Calculated properties

gaseous ZrCp(OH), name: (cyclopentadienyl)(hydroxo)zirconium | binary-encounter-Bethe (BEB) theory on G0W0 levels//ωB97X-D3(BJ) (remark: not checked against measurements) | electron-impact total ionization cross section (TICS) at 50 eV: 20.0 Å² | electron-impact total ionization cross section (TICS) at 70 eV: 20.6 Å² | electron-impact total ionization cross section (TICS) at 100 eV: 19.8 Å² | electron-impact total ionization cross section (TICS) at 200 eV: 15.5 Å² | electron-impact total ionization cross section (TICS) at 500 eV: 9.02 Å² | electron-impact total ionization cross section (TICS) at 1000 eV: 5.45 Å²
bare GaP(110), etch step (*P)2(*PH)GaF → the surface without it + GaF(g) (GaF leaving; once the site has reacted with 1 HF), 1.25 nm² cell | r2SCAN+rVV10 (remark: a structure isn't fully relaxed; it's only for a move to another site; its electronic state is in doubt; the saddle may be that of another motion) | transition-state Bader charge of the reacting Ga atom: 0.99 e
H-transfer step from adsorbed CH3C to the Rh(100) surface, CH3C* → CH2C* + H* | RPBE//rev-vdW-DF2 (remark: not checked against measurements) | energy change of the surface reaction, each species adsorbed on its own: 0.30 eV
Ti(NMe2)4 adsorbed on bare In0.5Ga0.5As(110), adsorbed as the whole molecule, 0.51 per square nanometre | r2SCAN+rVV10 (remark: the alloy is an ordered stand-in) | net Bader charge of the adsorbate: 0.09 e | vacuum-level change caused by the adsorbate: -1.04 eV
2H-WSe2 (P63/mmc) with F on 2.08% of the Se sites (6.7×10²⁰ cm⁻³), bulk layered crystal, periodic array of neutral dopants, at the undoped r2SCAN+rVV10 lattice, site symmetry m, no spin-orbit coupling | TASK on r2SCAN+rVV10 geometries (remark: not checked against measurements; another form is close in energy, and other methods may prefer it) | theoretical mean in-gap impurity-band position ⟨EIB⟩ − E_VBM (majority spin): 0.37 eV | theoretical lowest energy of the dopant-induced majority-spin band in the gap, referenced to the top of the valence band: 0.34 eV | theoretical upper edge of the majority-spin impurity band in the gap, measured from the valence band maximum: 0.39 eV | in-gap impurity band filling (majority spin): 100 % | weight of the majority-spin in-gap impurity states on the F site: 6 % | combined contribution of the sites adjacent to the F dopant to the spin-majority defect band in the gap: 63 %
Al3Zr (space group I4/mmm), free-standing 0.44 nm thick (101) film, D023 structure, 9 atomic layers, both faces Al-terminated and cut 0.49 Å above the next Al layer, 300 K, current along [1-1-1] | PBEsol + non-self-consistent spin-orbit coupling on rescaled r2SCAN geometries (remark: not checked against measurements; the relaxation wasn't fully converged; functionals differ widely on its moments) | ballistic Landauer conductance per unit width at μ − EF = -0.2 eV: 2.76 G₀/nm | ballistic Landauer conductance per unit width at μ − EF = -0.1 eV: 3.08 G₀/nm | ballistic Landauer conductance per unit width at μ − EF = +0.1 eV: 2.72 G₀/nm | ballistic Landauer conductance per unit width at μ − EF = +0.2 eV: 2.90 G₀/nm
Ta (space group #229), Ta-site Co at the energy barrier top for 1/2[1-11] shear on (110) | PBEsol on r2SCAN geometries (remark: not checked against measurements; this method finds another magnetic state) | E_seg at the site nearest the fault plane, negative for binding: -0.014 eV
4H-SiC, Be_{Si}, 4H polytype, charge -1, spin 1/2, on the hexagonal site of Si, about Cs symmetry, nucleus: C with 1 Be at 1.83 Å and 3 Si at 1.84 to 1.85 Å, 3.23 Å from the atom with the most spin | hybrid DFT (HSE06) | A_iso(¹³C): 7.51 MHz | dipolar part of the ¹³C hyperfine interaction, (A∥ − A_iso)/2: 3.45 MHz | Voronoi spin population of the atom: 0.030 electrons | integrated s spin density inside the atomic PAW sphere: 0.002 electrons | l = 1 component of the spin population in the atom's PAW sphere: 0.017 electrons
reactant complex of the gas-phase abstraction Ru(C6H6)(chd) + Br → Ru(cyclo[CH2CHCHCHCHCH])(C6H6) + HBr, doublet; chd: 1,3-cyclohexadiene | PBE0-D3(BJ)//ωB97X-D3(BJ) (remark: not checked against measurements) | H − H(separated reactants) at 298 K: -124.2 kJ/mol
clean HfN(100) surface after uptake of 9.8 F atoms/nm², removal of one surface atom as NF3(g), cell area 0.81 nm² | RPBE//r2SCAN+rVV10 (remark: not checked against measurements; a rebuilt layer, which a real surface needn't reach; an upper bound; r2SCAN+rVV10's magnetism here may be an artefact) | lowest removal energy found among the sites, with any ligands supplied by the surface: 15.76 eV
single Zr adatom at a close-packed step on the Au(100) surface | r2SCAN+rVV10 (remark: this method missed its lab check on barriers; the search for paths was incomplete; a lower route may have been missed; the adatom is metastable, as it's lower once it enters or rearranges the surface; a saddle lies slightly off the traced path) | ledge diffusion barrier, hopping at the foot of the step: 0.290 eV
m-HfO2, Nb_{Hf}, lowest-energy configuration for each charge state | DFT (r2SCAN) (remark: the supercell may bias an open shell's anisotropy; not checked against measurements) | min eig(Pij), elastic dipole tensor, q = -1, EF − E_VBM = 0 (positive for expansion): -0.1 eV | intermediate principal double-force moment of the defect (elastic dipole, positive = expansive), charge -1, Fermi level at the top of the valence band: 1.4 eV | most positive principal value of the elastic dipole tensor for charge state -1, Fermi level pinned at the VBM (positive for an expansive defect): 6.5 eV
a shorted capacitor of polar (Pca21) Hf0.5Zr0.5O2 (111) between Ru(0001) electrodes, 6 cation planes thick, ordered alloy, hcp Ru strained to fit the film, abrupt single-domain model, polarization counted from cubic fluorite, with Sn in place of all the outermost cations at its top interface, polarized away from the top interface | PBEsol with a finer k-mesh on r2SCAN+rVV10 geometries (remark: the same calculation in HSE06 missed its lab check; the film became distorted at an interface) | electron barrier height for polarization directed away from the interface: 2.18 eV | n-type Schottky barrier with polarisation pointing towards the interface: 1.81 eV | EF − EV at the interface that the polarisation points away from: 1.78 eV | p-type Schottky barrier with polarisation pointing towards the interface: 2.15 eV
a-InZnO (In:Zn = 1:2), O atom (bonded to 2 In and 2 Zn; 3.96 Å from the defect) at an O vacancy (charge 0; the missing O was bonded to 2 In and 1 Zn; nearest metals Zn at 1.6 Å, In at 1.7 Å, In at 1.8 Å, In at 3.3 Å and Zn at 3.6 Å) | HSE06 on r2SCAN geometries (remark: such values missed their lab check; a learned potential made the glass) | NQCC C_Q for ¹⁷O: 3.52 MHz
amorphous InGaZnO_x (In/Ga/Zn molar ratio 4/1/1), O atom (bonded to 4 In; 2.88 Å from the defect) at an O vacancy holding one H (charge -1; as H on metal; the missing O was bonded to 3 In; nearest metals In at 2.0 Å, In at 2.1 Å, In at 2.3 Å, In at 3.1 Å and In at 3.3 Å) | DFT (r2SCAN) (remark: not checked against measurements; a learned potential made the glass; metals trap two of the electrons, and in HSE06 such forms are almost never as stable as charge +1; includes a lasting rearrangement of the glass; without the cell's charged background, about 0.2 eV higher per unit of positive charge; with the core hole its sign may differ) | ΔEB(O 1s, initial state) with respect to the pristine-film O average: 0.21 eV | initial-state O 1s core-level binding energy shift relative to the same atom in the defect-free structure: 0.16 eV
a-InGaO (In:Ga = 1:5), O atom (neighbours Ga at 1.86 Å (which has 4 O), Ga at 1.92 Å (3 O), Ga at 1.98 Å (5 O); 2.4 Å from the defect) at an O vacancy (charge 0; the missing O was bonded to 1 In and 2 Ga; nearest metals In at 1.4 Å, Ga at 1.5 Å, Ga at 2.5 Å, In at 3.4 Å and Ga at 3.6 Å), broadened by 1 eV, energy scale aligned to the experimental peak of ZnO | r2SCAN with a full core hole (remark: not checked against measurements; a learned potential made the glass) | peak absorption cross section at the oxygen K edge (1st peak out of 3): 1.16 Mb | O K-edge absorption cross section at the 2nd of 3 peaks: 1.07 Mb | O K-edge XANES peak cross-section (peak 3 of 3): 0.62 Mb
adsorbed methanol (MeOH) on the bare (100) facet of TaC, adsorbed as the whole molecule, 0.78 per square nanometre | rev-vdW-DF2 | min. d(O–Ta), adsorbate O to surface Ta: 2.32 Å
low-cristobalite SiO2(101) with 4.9 single silanol groups per square nanometre, reaction O-H* + Ni(dmap)2 → O-Ni(dmap)* + Hdmap (first ligand exchange; dmap = 1-dimethylamino-2-propoxo), surface supercell of 1.63 nm² | r2SCAN+rVV10 | bond distance of the new Ni-O bond in the product state: 1.78 Å
the gas-phase ligand exchange Co(Me-amd)2 + Zn(C2H5)2 → Co(Me-amd)(C2H5) + Zn(Me-amd)(C2H5), Me-amd: N,N'-dimethylacetamidinate | PW6B95-D3(BJ)//ωB97X-D3(BJ) (remark: not checked against measurements; a ground state's spin is unsure) | ΔrH(298 K): 60.1 kJ/mol
t-phase HfO2 (P42/nmc) doped with 3.12% Y (cation-site basis) and 1.56% H (anion-site basis), zero stress, one Hf31YO63H special quasirandom structure (SQS) | r2SCAN+rVV10 | volume per cation: 33.07 Å³
amorphous Ga2O3 (a-Ga2O3), O atom (bonded to 3 Ga; 3.90 Å from the defect) at interstitial H (charge -1; as a hydroxyl; nearest metals Ga at 2.3 Å, Ga at 2.5 Å, Ga at 2.7 Å, Ga at 2.8 Å and Ga at 3.0 Å) | HSE06 on r2SCAN geometries (remark: such values missed their lab check; a learned potential made the glass; metals trap two of the electrons; includes a lasting rearrangement of the glass) | NQCC C_Q for ¹⁷O: 5.86 MHz
rutile-phase GeO2 (space group P42/mnm) with 6.25% of the Ge atoms replaced by Zr (2.2×10²¹ cm⁻³), neutral dopants in a periodic supercell, undoped r2SCAN lattice parameters, without SOC | DFT (r2SCAN) (remark: the same calculation in HSE06 missed its lab check) | theoretical doping-induced change in the separation of the host-like conduction and valence band edges: 0.339 eV
Cd-doped wurtzite ZnO with Cd on 8.33% of cation sites, (0001) film, -1% biaxial strain, one Zn44Cd4O48 SQS | r2SCAN+rVV10 | density ρ: 5.948 g/cc | ω_eff,⊥ of the polar phonons (⊥ c): 403 cm⁻¹ | effective frequency of polar phonons polarized along c: 390 cm⁻¹
hexagonal La2O3(0001) + 3.3 HF/nm² (adsorbed on the bare surface), removal of one surface atom as H2O(g), cell area 1.20 nm² | rev-vdW-DF2//r2SCAN+rVV10 (remark: not checked against measurements; a rebuilt layer, which a real surface needn't reach; an upper bound) | lowest removal energy found among the sites, with any ligands supplied by the surface: 2.32 eV